We ran LAK on r2SCAN geometries on an O atom (bonded to 1 In and 2 Ga; 3.86 Å from the defect) at interstitial H (charge -1; as H on metal; nearest metals In at 1.8 Å, Zn at 2.0 Å, Zn at 2.4 Å, Zn at 2.5 Å and In at 3.2 Å) in low-density a-InGaZnO4 (ρ = 5.24 g/cm³) (remark: such values missed their lab check; a learned potential made the glass; usually not the lowest form at this charge) and found that its ¹⁷O quadrupolar coupling constant C_Q is 3.30 MHz.